Calculated properties

crystal; symmetry; method; reflectance (450 nm) [%]; reflectance (550 nm) [%]; reflectance (633 nm) [%]; reflectance (650 nm) [%]
Mg-Ni-Bi compound Mg6NiBi2; No. 189; DFT-r2SCAN; 63; 65; 62; 61